DFT results

We ran DD-r²SCANH with spin-orbit coupling on PbSb2O6-type CaSb2O6 (P-31m) and found that its bandgap difference (lowest direct − fundamental, DD-r2SCANH) is 0.30 eV.
We ran DD-r²SCANH with spin-orbit coupling on Ca<sub>4</sub>HgSe<sub>5</sub> (R3m, no. 160) and found that its bandgap difference (lowest direct − fundamental, DD-r2SCANH) is 0.00 eV.
We ran DD-r²SCANH on KS<sub>2</sub>Sm (R-3m, no. 166) (remark: 4f levels left out) and found that its bandgap difference (lowest direct − fundamental, DD-r2SCANH) is 0.62 eV.
We ran DD-r²SCANH with spin-orbit coupling on BaCu<sub>2</sub>S<sub>4</sub>Sn (P3<sub>1</sub>21, no. 152) and found that its bandgap difference (lowest direct − fundamental, DD-r2SCANH) is 0.01 eV.
When Ga<sub>4</sub>P<sub>3</sub>Sb (Amm2, no. 38) is calculated with DD-r²SCANH with spin-orbit coupling, the bandgap difference (lowest direct − fundamental, DD-r2SCANH) is 0.00 eV.
We ran DD-r²SCANH with spin-orbit coupling on Bi<sub>4</sub>O<sub>9</sub>Zn (P2/c, no. 13) and found that its bandgap difference (lowest direct − fundamental, DD-r2SCANH) is 0.00 eV.
We ran DD-r²SCANH with spin-orbit coupling on FKNb<sub>2</sub>O<sub>6</sub>Sr (Ima2, no. 46) and found that its bandgap difference (lowest direct − fundamental, DD-r2SCANH) is 0.22 eV.
When AlK<sub>3</sub>O<sub>3</sub> (C2/m, no. 12) is calculated with DD-r²SCANH, the bandgap difference (lowest direct − fundamental, DD-r2SCANH) is 0.01 eV.
When Ca<sub>2</sub>GaN<sub>4</sub>P (Pmn2<sub>1</sub>, no. 31) is calculated with DD-r²SCANH with spin-orbit coupling, the bandgap difference (lowest direct − fundamental, DD-r2SCANH) is 0.00 eV.
We ran DD-r²SCANH with spin-orbit coupling on LiNaS<sub>2</sub>Zn (P3m1, no. 156) and found that its bandgap difference (lowest direct − fundamental, DD-r2SCANH) is 0.00 eV.
We ran DD-r²SCANH with spin-orbit coupling on Ge<sub>2</sub>O<sub>5</sub>Sr (Cmce, no. 64) and found that its bandgap difference (lowest direct − fundamental, DD-r2SCANH) is 0.00 eV.
We ran DD-r²SCANH with spin-orbit coupling on MgTe<sub>3</sub>Zn<sub>2</sub> (Cc, no. 9) and found that its bandgap difference (lowest direct − fundamental, DD-r2SCANH) is 0.00 eV.